compound & symmetry & system & method & remark & result \\
\hline
ScTi$_{2}$B$_{6}$ & P6/mmm, #191 & - & WC & - & density of states within about 0.2 eV of the Fermi energy 0.194 states/eV per atom \\
NbRu$_{4}$Al$_{3}$ & Pmmm, #47 & - & DFT-HSE06 & doubtful: the k-mesh, or the interpolation on it, may be too coarse & density of states within about 0.2 eV of the Fermi energy 0.304 states/eV per atom \\
MoFe$_{5}$ & C2/m, #12 & lattice fixed to that of MoCr$_{5}$ & DFT-PBEsol & - & density of states within about 0.2 eV of the Fermi energy 0.758 states/eV per atom; spin polarization near the Fermi level 15.23 %; highest spin magnetic moment among all atomic sites 2.334 μ_B \\
BaPdSb & P$\bar{6}$m2, #187 & lattice fixed to that of BaPdAs & DFT-HSE06 & - & density of states within about 0.2 eV of the Fermi energy 0.364 states/eV per atom; average band velocity magnitude at E$_{F}$ 7.268 10⁵ m/s \\
InAl$_{2}$P$_{3}$ & Immm, #71 & lattice fixed to that of GaAl$_{2}$P$_{3}$ & rev-vdW-DF2 & - & density of states within about 0.2 eV of the Fermi energy 0.409 states/eV per atom \\
TaRh$_{2}$ & Cmcm, #63 & (010) biaxial strain, ε = -3.6% & optB88-vdW & - & density of states within about 0.2 eV of the Fermi energy 0.722 states/eV per atom; strain energy 47.02 meV/atom; average in-plane stress (tensile positive) -13.71 GPa \\
PdPtNi$_{2}$Ge$_{2}$ & P4mm, #99 & - & DFT-HSE06 & - & density of states within about 0.2 eV of the Fermi energy 0.133 states/eV per atom \\
W$_{6}$RhNi & Pm$\bar{3}$, #200 & - & DFT-PBEsol & - & density of states within about 0.2 eV of the Fermi energy 1.109 states/eV per atom; modulus of rigidity (Hill average) 121.5 GPa; E$_{Hill}$ 322.1 GPa; second-order elastic constant C$_{11}$ 601.4 GPa; second-order elastic constant C$_{12}$ 160.1 GPa; second-order elastic constant C$_{44}$ 79.63 GPa \\
TaVCSe$_{2}$ & P3m1, #156 & - & HSE06+D3(BJ) & - & density of states within about 0.2 eV of the Fermi energy 0.165 states/eV per atom; modulus of rigidity (Hill average) 78.29 GPa; E$_{Hill}$ 185.4 GPa; second-order elastic constant C$_{11}$ 311.8 GPa; second-order elastic constant C$_{12}$ 54.90 GPa; second-order elastic constant C$_{13}$ 28.21 GPa \\
MoIr$_{2}$Cu & I4/mmm, #139 & - & DFT-HSE06 & - & density of states within about 0.2 eV of the Fermi energy 0.358 states/eV per atom; average band velocity magnitude at E$_{F}$ 6.951 10⁵ m/s \\
BaRu & P6$_{3}$/mmc, #194 & - & LAK & - & density of states within about 0.2 eV of the Fermi energy 1.700 states/eV per atom; average band velocity magnitude at E$_{F}$ 3.058 10⁵ m/s \\
BaNbRhAs$_{2}$ & I$\bar{4}$m2, #119 & - & r2SCAN-L & - & density of states within about 0.2 eV of the Fermi energy 0.813 states/eV per atom \\
ordered Cs$_{0.5}$Rb$_{1.5}$KAs & P3m1, #156 & ε = +2% along [0001], all other strain components zero & DFT (LDA) & - & density of states within about 0.2 eV of the Fermi energy 0.654 states/eV per atom \\
ZrTiSi & P$\bar{6}$2m, #189 & - & r2SCAN-L & - & density of states within about 0.2 eV of the Fermi energy 0.646 states/eV per atom \\
CdSn2As2 & R-3m & - & DFT-HSE06 & - & density of states within about 0.2 eV of the Fermi energy 0.261 states/eV per atom; modulus of rigidity (Hill average) 20.97 GPa; E$_{Hill}$ 55.68 GPa; second-order elastic constant C$_{11}$ 101.6 GPa; second-order elastic constant C$_{12}$ 39.21 GPa; second-order elastic constant C$_{13}$ 34.14 GPa \\
VWPt2 & Cmmm & - & DFT (LDA) & - & density of states within about 0.2 eV of the Fermi energy 0.823 states/eV per atom; average band velocity magnitude at E$_{F}$ 3.807 10⁵ m/s \\